double perovskite TiZnGd2O6 | r2SCAN | hole mass (along b) 2.6 m_e | hole mass (at 7° from a) 2.9 m_e | hole mass (at 7° from the normal to the ab plane) 4.7 m_e